AgCu3Ru2 in Pm by HSE06 -> calculated band gap Eg 0.00 eV